First-principles data

| compound | space group | method | result | measured |
|---|---|---|---|---|
| Ni6Zn2C | Fm-3m | PBEsol | E_form -0.22 eV per atom | - |
| LiLaPtSn | F-43m | PET-OMAD-S (machine-learned potential) | Voigt–Reuss–Hill shear modulus 21.86 GPa; aggregate Young's modulus Y (VRH) 60.43 GPa; second-order elastic constant C11 116.5 GPa; second-order elastic constant C12 70.06 GPa; second-order elastic constant C44 20.99 GPa; ν_VRH 0.382 | - |
| CaF2 (calcium fluoride) | Fm-3m | PET-OMAD-S (machine-learned potential) | Voigt–Reuss–Hill shear modulus 43.43 GPa; aggregate Young's modulus Y (VRH) 110.9 GPa; second-order elastic constant C11 164.7 GPa; second-order elastic constant C12 41.74 GPa; second-order elastic constant C44 34.31 GPa; ν_VRH 0.277 | shear modulus = 43.1 GPa (273.1 K, Hill average of single-crystal constants), Young's modulus = 110 GPa (295.5 K, Hill average of single-crystal constants), C11 = 162.8 GPa (fluorite, single crystal), C12 = 44.62 GPa (fluorite, single crystal, 295.5 K, adiabatic), C44 = 33.7 GPa (cubic, single crystal), Poisson's ratio = 0.29 (fluorite) |
| Sr3MgO | Pm-3m | PET-OMAD-S (machine-learned potential) | Voigt–Reuss–Hill shear modulus 15.45 GPa; aggregate Young's modulus Y (VRH) 40.73 GPa; second-order elastic constant C11 45.23 GPa; second-order elastic constant C12 33.26 GPa; second-order elastic constant C44 28.55 GPa; ν_VRH 0.318 | - |